Calculated properties

| Compound | Symmetry | Functional | Theoretical density [g/cm³] | Energy above the lowest-energy combination of other phases [meV atom⁻¹] | Cohesive energy [eV per atom] |
|---|---|---|---|---|---|
| CeTeBr | Pnma | r2SCAN+rVV10 | 5.51 | 43 | 4.67 |